compound	symmetry	method	rigidity modulus [GPa]	Young's modulus [GPa]	expt.
PtTiCl6	Fdd2	r²SCAN+U	4	10	-
Ni₂ZnGe₃	R3m	DFT-r2SCAN	35	96	-
TiMoGa₆	I4₁/amd	DFT-r2SCAN	93	226	-
Ga₇P₇H₃Cl₃	Pmn2₁	r²SCAN+rVV10	16	43	-
La9Ni38	R-3m	DFT-r2SCAN	45	121	-
CdAl₃Sb₃Se	R3m	DFT-r2SCAN	26	68	-
Ir₂Al₉	P2₁/c	DFT-r2SCAN	82	201	-
Ir2GaAl	Fm-3m	DFT-r2SCAN	93	249	-
Y₂Sc₂HfN₅	R3̄m	DFT-PBEsol	153	368	-
ordered Cd₀.₅Zn₁.₅SbN₃	P2₁	r²SCAN+rVV10	61	160	-
Rb₂TiCl₄	C2/c	r²SCAN+U	8	20	-
LaBiO₃	C2/m	r²SCAN+U	31	79	-
ZrTaO₃F₃	Pnma	DFT-r2SCAN	59	150	-
YWB₄	Pbam	r²SCAN+rVV10	209	482	-
ordered BeTe₀.₅Se₀.₅	Pna2₁	DFT-r2SCAN	49	118	-
YPdIn₂	Cmcm	DFT-r2SCAN	41	107	-
Co₃Be₂Al	P3̄m1	DFT-r2SCAN	132	325	-
CsBaBiTeO₆	P4/nmm	DFT-r2SCAN	45	110	-
Cs2InAlF6	Fm-3m	r²SCAN+rVV10	17	46	-
orthorhombic Fe3B	Pnma	DFT-r2SCAN	107	274	Fe3B (amorphous): Young's modulus = 175.5 GPa (293 K)
Nb₉Rh₂₆Pd₉	Cm	DFT-r2SCAN	120	311	-
Li₃Ti₅Ir₃Pt₂Sn₅	I4̄m2	r²SCAN+rVV10	73	190	-
CaAl2Si2-type BaCd2As2	P-3m1	r²SCAN+rVV10	30	77	-
LuZrN₂	P4/nmm	DFT-r2SCAN	161	389	-